Calculated properties

When hexagonal V2WB6 (P6/mmm, hexagonal) is calculated with r2SCAN, the states at Fermi level with spin-orbit coupling is 0.38 per eV per atom and the cohesive energy with spin-orbit coupling is 6.54 eV/atom.
When rhombohedral Ba8Rh3S (R-3m, rhombohedral) is calculated with r²SCAN+rVV10, the resistivity times mean free path along worst axis is 59.9 ×10⁻¹⁶ Ω m² and the spin polarisation of current is 15 %.
We ran r²SCAN+rVV10 on C15H19NO3 (P21) and found that its electrons per atom (filled shells, C 2p) is 2.8, its band centre from the valence band top (filled shells, C 2p) is -4.88 eV, its electrons per atom (filled shells, H 1s) is 0.7, its band centre from the valence band top (filled shells, H 1s) is -5.27 eV, its electrons per atom (filled shells, O 2p) is 4.6 and its band centre from the valence band top (filled shells, O 2p) is -3.93 eV.
We ran r2SCAN on Mg3BiN (C2/m) and found that its plasma frequency is 4.99 eV, its rms Fermi velocity is 9.87 ×10⁵ m/s, its resistivity times mean free path is 21.4 ×10⁻¹⁶ Ω m², its lowest plasma frequency is 1.87 eV, its highest plasma frequency is 6.18 eV and its resistivity times mean free path along best axis is 15.0 ×10⁻¹⁶ Ω m².
When BaAg3Te3 (P63/m) is calculated with r²SCAN+rVV10, the nearest neighbours (Ag–Te) is 2.80 Å and the nearest neighbours (Ag–Ba) is 3.60 Å.
When tetragonal TmCoGa5 (P4/mmm, tetragonal) is calculated with r2SCAN, the elastic constant (C11) is 197 GPa, the elastic constant (C12) is 40.2 GPa, the elastic constant (C13) is 59.2 GPa, the elastic constant (C33) is 190 GPa, the elastic constant (C44) is 58.3 GPa and the elastic constant (C66) is 52.2 GPa.
When orthorhombic Ti5NbIr6 (Immm, orthorhombic) is calculated with r2SCAN, the elastic constant (C11) is 365 GPa, the elastic constant (C12) is 173 GPa, the elastic constant (C13) is 201 GPa, the elastic constant (C22) is 411 GPa, the elastic constant (C23) is 186 GPa and the elastic constant (C33) is 357 GPa.
When cubic AgZnCo4Se8 (F-43m, cubic) is calculated with r2SCAN, the volume is 18.8 Å³/atom.
When monoclinic Sr2Sb3 (P21/c, monoclinic) is calculated with r²SCAN+rVV10, the hole mass (at 18° from the normal to the ab plane) is 0.32 m_e, the hole mass (at 18° from a) is 0.44 m_e and the hole mass (along b) is 0.47 m_e.
We ran r2SCAN on tetragonal Mg2PtGa8 (P4/mmm, tetragonal) and found that its field gradient Vzz (Mg) is 0.37 ×10²¹ V/m², its field gradient's asymmetry (Mg) is 0.00, its quadrupole coupling size (Mg) is 1.77 MHz and its highest NQR line (Mg) is 0.531 MHz.
When orthorhombic La3Ga3Si2 (Cmcm, orthorhombic) is calculated with r2SCAN, the electrons per atom (filled shells, Ga 4p) is 2.1, the band centre from the Fermi level (filled shells, Ga 4p) is -2.74 eV, the electrons per atom (filled shells, Si 3p) is 2.8 and the band centre from the Fermi level (filled shells, Si 3p) is -2.93 eV.
When orthorhombic LiBC4O8 (Pnma, orthorhombic) is calculated with r2SCAN, the hole mass (along b) is 11 m_e, the hole mass (along a) is 11 m_e and the hole mass (along c) is 42 m_e.
When hexagonal Er2RhSi3 (P63/mmc, hexagonal) is calculated with r2SCAN, the shear modulus is 78.9 GPa, the Young's modulus is 194 GPa, the Poisson ratio is 0.23, the density is 7.82 g/cm³, the hydrostatic bulk modulus is 111 GPa and the universal anisotropy index is 0.32.
When Y5RuAg2 (Pbam) is calculated with r2SCAN, the absorption of a small sphere in water (400 to 700 nm) is 19 μm²/μm³ and the absorption of a small sphere in water (700 to 1350 nm) is 7.1 μm²/μm³.
When TlBO2 (P41) is calculated with r2SCAN, the distance to the next valence band is 0.00 eV.
We ran r²SCAN+U on La3NiAl2O9 (P-3m1) and found that its permittivity at 633 nm (ε1) is 3.3 and its permittivity at 633 nm (ε2) is 1.1.